Within HSE06, Mn2InO5 [Pbam] is found to have a calculated band gap of 2.83 eV.

tetragonal Cs₂K₅O₂Cl₃ [I4/mmm] was studied in r²SCAN+rVV10, where its calculated band gap equals 1.55 eV.